DFT results

compound	space group	case	method	remark	result	lab value
Mo<sub>2</sub>ZnO<sub>4</sub>	Fd-3m	neutral V<sub>Mo</sub>, molybdenum-rich environment	r2SCAN+U	-	Δμ<sub>tot</sub> 2 Bohr magnetons	-
NaCl-type magnesium selenide	-	-	r²SCAN	-	energy above hull (E<sub>hull</sub>) 11 meV/atom; atomization energy per atom 3.58 eV per atom; ρ<sub>calc</sub> 4.18 g/cm³	density 4.21 g/cm³ (rock salt); MgSe (phase not stated): cohesive energy 3.43 eV per atom (heats of formation)
α-quartz silicon(IV) oxide	-	As<sub>Si</sub>-F<sub>O</sub> pair	HSE06	-	metastable (+2/+1) charge transition level above the VBM 1.83 eV; metastable (+2/+1) charge transition level below the CBM 5.95 eV; metastable (+1/0) charge transition level above the VBM 1.73 eV; metastable (+1/0) charge transition level below the CBM 6.05 eV; metastable (0/-1) charge transition level above the VBM 7.50 eV; metastable (0/-1) charge transition level below the CBM 0.28 eV	-
ScYS<sub>3</sub>	Pnma	(121) face, S-terminated, with 2 S beneath, from the bulk band edges	r²SCAN	-	ionization energy 6.2 eV	-
K<sub>3</sub>CO<sub>3</sub>F	R-3c	H<sub>i</sub>	DD-RSH-CAM	-	(+1/-1) charge transition level above the VBM 5.78 eV; (+1/-1) charge transition level below the CBM 3.46 eV	-
GaCdAsS	R3m	F<sub>S</sub>	r2SCAN with HSE06 band edges	-	(+1/-1) charge transition level above the VBM 1.24 eV; (+1/-1) charge transition level below the CBM 0.15 eV	-
Sn<sub>2</sub>Zn<sub>2</sub>As<sub>3</sub>P	C2	Sn<sub>Zn</sub>, under the most favorable growth conditions for the defect	r2SCAN+rVV10 with HSE06 band edges	-	formation energy with the Fermi level at midgap 0.69 eV	-
Ir<sub>3</sub>Y<sub>2</sub>Si<sub>5</sub>	Ibam	neutral V<sub>Si</sub>, Wyckoff site 8g, x = 0, y = 0.23, z = 0.25, silicon-rich environment	r²SCAN	-	formation enthalpy 2.0 eV	-
Sr3TeS2	Immm	Li on Sr's site, site 2a at 0 0 0, in the growth that favours it most	r2SCAN+rVV10 with HSE06 band edges	further charges may be stable	formation energy with the Fermi level at midgap 0.28 eV	-
Sc<sub>8</sub>C<sub>4</sub>N	R-3m	-	r²SCAN	-	E<sub>form</sub> -0.8 eV per atom	-
MgCa<sub>2</sub>BaSi<sub>2</sub>O<sub>8</sub>	P-3	(01-11) face, terminated by half a layer of BaCa<sub>2</sub>, with O beneath	r²SCAN	-	surface energy σ 1.1 J/m²	-
ordered Mg<sub>0.2</sub>Cd<sub>0.8</sub>Te	R3m	Al<sub>Mg</sub>	HSE06	-	(+1/0) charge transition level above the VBM 1.76 eV; (+1/0) charge transition level below the CBM 0.02 eV	-